Computed values

## the gas-phase ion-pair formation e⁻ + GaCl2(OSiH3) → GaCl2⁻ + SiH3O⁺ (rearranged) + e⁻
B2GP-PLYP-D3(BJ)//ωB97X-D3(BJ) results
remark: not checked against measurements
thermochemical threshold energy at 0 K: 7.59 eV

## gas-phase dissociative electron attachment e⁻ + CMe → C + CH3⁻
CCSD(T)//ωB97X-D3(BJ) results
remark: not checked against measurements
thermochemical threshold energy at 0 K: 3.56 eV

## gas-phase dissociative electron attachment e⁻ + SbMe → Sb + CH3⁻
B2GP-PLYP-D3(BJ)//ωB97X-D3(BJ) results
remark: not checked against measurements
thermochemical threshold energy at 0 K: 2.07 eV

## gas-phase dissociative electron attachment e⁻ + PhEt → CH2Ph + CH3⁻, parent molecule: ethylbenzene
r²SCAN-D4//ωB97X-D3(BJ) results
remark: not checked against measurements
thermochemical threshold energy at 0 K: 3.02 eV

## gas-phase ion-pair formation e⁻ + ZnEt(OiPr) → Zn(OiPr)⁻ + C2H5⁺ + e⁻
PBE0-D3(BJ)//ωB97X-D3(BJ) results
remark: not checked against measurements
thermochemical threshold energy at 0 K: 9.35 eV

## the gas-phase dissociative electron attachment e⁻ + InHCl2 → InCl2⁻ + H
CCSD(T)//ωB97X-D3(BJ) results
remark: not checked against measurements
thermochemical threshold energy at 0 K: -0.48 eV

## gas-phase dissociative attachment (e + SiCl(OH)3 → OH⁻ + SiCl(OH)2)
CCSD(T)//ωB97X-D3(BJ) results
remark: not checked against measurements
thermochemical threshold energy at 0 K: 4.04 eV

## the gas-phase dissociative ionization e⁻ + SF2Br → SF2 + Br⁺ + 2 e⁻
B2GP-PLYP-D3(BJ)//ωB97X-D3(BJ) results
remark: not checked against measurements
thermochemical threshold energy at 0 K: 12.21 eV

## the gas-phase dissociative ionization e⁻ + GeHI → GeH⁺ + I + 2 e⁻
B2GP-PLYP-D3(BJ)//ωB97X-D3(BJ) results
remark: not checked against measurements
thermochemical threshold energy at 0 K: 10.56 eV

## electron-impact ion-pair formation from gas-phase WF3Cl2 giving WF2Cl2⁺ and F⁻
CCSD(T)//ωB97X-D3(BJ) results
remark: not checked against measurements
thermochemical threshold energy at 0 K: 9.68 eV

## process SF4(g) + e⁻ → SF3(g) + F⁺(g) + 2e⁻
ωB97M-V//ωB97X-D3(BJ) results
remark: not checked against measurements
thermochemical threshold energy at 0 K: 21.49 eV

## gas-phase dissociative ionization e⁻ + InH(NMe2) → InH⁺ + NMe2 + 2 e⁻
ωB97M-V//ωB97X-D3(BJ) results
remark: not checked against measurements
thermochemical threshold energy at 0 K: 9.07 eV

## gas-phase dissociative ionization e⁻ + Me2O → CH2OMe⁺ + H + 2 e⁻, parent molecule: dimethyl ether
CCSD(T)//ωB97X-D3(BJ) results
thermochemical threshold energy at 0 K: 11.02 eV

## gas-phase dissociative ionization e⁻ + PH2(iPr) → PH2 + iPr⁺ + 2 e⁻
CCSD(T)//ωB97X-D3(BJ) results
remark: not checked against measurements
thermochemical threshold energy at 0 K: 10.25 eV

## the gas-phase dissociative electron attachment e⁻ + MoCp2Me2 → MoCpMe2 + Cp⁻
PBE0-D3(BJ)//ωB97X-D3(BJ) results
remark: not checked against measurements; a ground state's spin is unsure
thermochemical threshold energy at 0 K: 1.79 eV

## electron-attachment-induced fragmentation of vapor-phase WF5(SH) into WF4(SH)⁻ and neutral F
ωB97M-V//ωB97X-D3(BJ) results
remark: not checked against measurements; a ground state's spin is unsure
thermochemical threshold energy at 0 K: 1.98 eV

## electron-impact ion-pair formation from gas-phase MoBr(CO)3 giving Mo(CO)3⁺ and Br⁻
ωB97M-V//ωB97X-D3(BJ) results
remark: not checked against measurements
thermochemical threshold energy at 0 K: 7.60 eV

## gas-phase dissociative ionization e⁻ + CH3CO → CMe + O⁺ + 2 e⁻, parent molecule: acetyl radical
r²SCAN-D4//ωB97X-D3(BJ) results
remark: not checked against measurements
thermochemical threshold energy at 0 K: 21.63 eV

## SnCl2 + Br⁻ channel of DEA to gaseous SnCl2Br
PBE0-D3(BJ)//ωB97X-D3(BJ) results
remark: not checked against measurements
thermochemical threshold energy at 0 K: -1.82 eV

## electron-impact polar dissociation of PtI gas to I⁻ + Pt⁺
CCSD(T)//ωB97X-D3(BJ) results
remark: not checked against measurements
thermochemical threshold energy at 0 K: 8.41 eV

## the gas-phase dissociative electron attachment e⁻ + SiEtF3 → SiF3 + C2H5⁻
r²SCAN-D4//ωB97X-D3(BJ) results
remark: not checked against measurements
thermochemical threshold energy at 0 K: 4.27 eV

## the gas-phase dissociative electron attachment e⁻ + W(tBu)F5 → W(tBu)F4 + F⁻
PBE0-D3(BJ)//ωB97X-D3(BJ) results
remark: not checked against measurements
thermochemical threshold energy at 0 K: 0.94 eV

## gas-phase ion-pair formation e⁻ + Ru(acac)(cod) → Ru(acac)⁻ + cod⁺ + e⁻, acac: acetylacetonato, cod: 1,5-cyclooctadiene
r²SCAN-D4//ωB97X-D3(BJ) results
remark: not checked against measurements
thermochemical threshold energy at 0 K: 11.64 eV

## gas-phase ion-pair formation e⁻ + AlMe(Me-amd) → AlMe⁺ + Me-amd⁻ + e⁻, Me-amd: N,N'-dimethylacetamidinato
CCSD(T)//ωB97X-D3(BJ) results
remark: not checked against measurements
thermochemical threshold energy at 0 K: 9.48 eV

## gas-phase dissociative electron attachment e⁻ + OiPr → Me2CO + H⁻, parent molecule: isopropoxyl radical
ωB97M-V//ωB97X-D3(BJ) results
remark: not checked against measurements
thermochemical threshold energy at 0 K: -0.30 eV

## the gas-phase dissociative ionization e⁻ + CuCl(NH3) → Cu(NH3) + Cl⁺ + 2 e⁻
r²SCAN-D4//ωB97X-D3(BJ) results
remark: not checked against measurements
thermochemical threshold energy at 0 K: 18.04 eV

## dissociative ionization of gaseous BF(NH3) to BF⁺ + NH3 + 2e⁻ by electron impact
PBE0-D3(BJ)//ωB97X-D3(BJ) results
remark: not checked against measurements
thermochemical threshold energy at 0 K: 10.92 eV

## gas-phase DEA reaction e⁻ + TeF → Te + F⁻
PBE0-D3(BJ)//ωB97X-D3(BJ) results
remark: not checked against measurements
thermochemical threshold energy at 0 K: 0.21 eV

## gas-phase dissociative electron attachment e⁻ + MoO2Me → MoO2⁻ + CH3
ωB97M-V//ωB97X-D3(BJ) results
remark: not checked against measurements
thermochemical threshold energy at 0 K: 0.91 eV

## the gas-phase dissociative ionization e⁻ + SiMe3(OPh) → SiMe2(OPh) + CH3⁺ + 2 e⁻
ωB97M-V//ωB97X-D3(BJ) results
remark: not checked against measurements
thermochemical threshold energy at 0 K: 13.82 eV

## gas-phase electron-impact dissociative ionization Mo(C6H6)2 + e⁻ → C6H6⁺ + Mo(C6H6) + 2e⁻
PBE0-D3(BJ)//ωB97X-D3(BJ) results
remark: not checked against measurements
thermochemical threshold energy at 0 K: 12.53 eV

## gas-phase electron-impact dissociative ionization Ni(CO)3(NH3) + e⁻ → CO⁺ + Ni(CO)2(NH3) + 2e⁻
B2GP-PLYP-D3(BJ)//ωB97X-D3(BJ) results
remark: not checked against measurements
thermochemical threshold energy at 0 K: 15.57 eV